| Crystal | Case | Method | Remark | Result |
|---|---|---|---|---|
| gas-phase dissociative electron attachment e⁻ + n-C6H14 → CH3CH2CH2CH2CH2 + CH3⁻ | parent molecule: hexane | B2GP-PLYP-D3(BJ)//ωB97X-D3(BJ) | not checked against measurements | thermodynamic threshold energy at 0 K 3.73 eV |
| surface reaction SiH₂Cl_ads → SiHCl_ads + H_ads on single-crystal Ni(111) | - | rev-vdW-DF2 | - | breaking Si-H bond distance at the TS 1.95 Å; magnitude of the imaginary vibrational wavenumber at the saddle point, slab kept rigid 411 cm⁻¹; net charge on the adsorbate at the saddle point (Bader partitioning) 0.20 e; change in forward activation energy on including zero-point energy -0.01 eV |
| amorphous Si3N4 with 4.3 F and 4.3 NH per nm² | reaction N-H* + Hf(NMe2)4 → N-Hf(NMe2)3* + HNMe2 (Hf(NMe2)4 = tetrakis(dimethylamido)hafnium), 1.16 nm² cell, gas at 10 Pa | transition-state theory on rev-vdW-DF2//r²SCAN+rVV10 | this method missed its lab check on sticking probabilities; crowded by its periodic images; its edge-sharing tetrahedra may be unusually reactive; one patch of a glass that a learned potential made; the slab has a lower form; with estimated vibrations | k_B T² d ln k/dT for the reaction from the adsorbed state at 250 °C 0.45 eV; log k (base 10, k in s⁻¹) for the surface reaction from the adsorbed state at 250 °C 7.6; log10 of the reverse rate constant in s⁻¹ at 250 °C 3.9; log10 of the fraction of impinging molecules that react at 250 °C -4.4 |
| clean α-quartz SiO₂(0001) with its dangling bonds closed by Si-O-Si linkages | reaction MeOH → OMe* + H* (dissociative adsorption), periodic cell with a 1.44 nm² cross section | HSE06-D3(BJ)//r²SCAN+rVV10 | one edge is a state of the slab's back; the saddle covers only part of the step; the saddle may be that of another motion | computed thin-slab band gap including surface states at the transition state 6.64 eV |
| Al(CH3CH(CH2)CH3)2 adsorbed on Al/Co-terminated CoAl(110) | - | r²SCAN+rVV10//rev-vdW-DF2 | the same calculation in rev-vdW-DF2 missed its lab check; the slab's lower magnetic state isn't used | formation energy with Al(s), CH₄(g) and H₂(g) as reference states 3.59 eV |
| P42/nmc tetragonal Hf₀.₅Zr₀.₅O₂, Y on 6.25% of cation sites, compensating O vacancies on 1.56% of O sites | Hf₁₅Zr₁₅Y₂O₆₃ SQS supercell, one configuration, matched to the polar phase's (001) plane at -1% biaxial strain, own lowest-energy orientation | DFT-PBEsol | not checked against measurements | minimum pseudocubic lattice parameter 4.999 Å; intermediate pseudocubic lattice constant 5.094 Å; longest pseudocubic lattice constant 5.201 Å |
| H₂S-adsorbed slab of hydroxylated β-Ga₂O₃(010) with 5.8 terminal OH and 5.8 bridging OH per nm² | adsorbed as the whole molecule, 0.73 per square nanometre | r²SCAN+rVV10 | - | shortest adsorbate–surface S–Ga distance 2.69 Å; closest H···O hydrogen-bonding contact, adsorbate S-H as donor 1.87 Å; maximum change in S–H bond length upon adsorption 0.030 Å |
| breakup of the free negative ion CF₂ClBr⁻ into CF₂Br⁻ and Cl fragments | - | ωB97M-V//ωB97X-D3(BJ) | not checked against measurements | dissociation energy at 0 K 2.18 eV |
| a-AlN | one N2 molecule, lowest-energy solute site in one amorphous cell, centred 2.49 Å from the nearest atom of the solute-free host, minimum solute–host separation r(N–Al) = 2.07 Å | r²SCAN on r²SCAN+rVV10 geometries | not checked against measurements; a learned potential made the glass; for the intact gas, which may also react with the glass; the gas is partly an ion, which semilocal DFT favours | E(host + dissolved gas) − E(host) − E(free gas) 1.80 eV |
| bilayer of PtSSe (S-Pt-Se from the bottom) on H-MoTe2 with its upper layer shifted 7/12 of the cell's long diagonal from AbA AbC stacking | sites lettered from the bottom, anions in capitals, strained to a common lattice, AbA BcA is at 1/3 | r²SCAN+rVV10 | not checked against measurements | stacking energy referenced to AbA BcA 27.32 meV per unit cell; interlayer distance between facing atomic planes 3.274 Å; electrostatic potential jump from the vacuum below to the vacuum above 445.0 mV |
| single F-for-O substitution in an amorphous InGaZnO₄ model obtained by cooling at 270 K ps⁻¹ | O position, pre-defect bond distances (Å): 1.83 (Ga), 2.02 (Zn), 2.14 (In), 2.21 (In), E_C − E_F = 0, ref. ½F₂ and ½O₂ | HISS | a learned potential made the glass; not checked against measurements; one site in one model; includes a lasting rearrangement of the glass | formation energy at charge -1 1.19 eV |
| bare silicon (001) surface with a 2×1 reconstruction | band of the antisymmetric Si-H stretch of SiH2 bonded to two Ge (one mode per cell) at the reacting site after the step SiH2(g) → SiH2* (at neighbouring atoms of two dimers in one row (bare Ge and bare Ge)), lateral cell size 2.4 nm² | DFT-PBEsol | not checked against measurements; the product may have lower forms; rough, from few k-points | infrared band strength per cell, summed over the two in-plane axes 30 km/mol |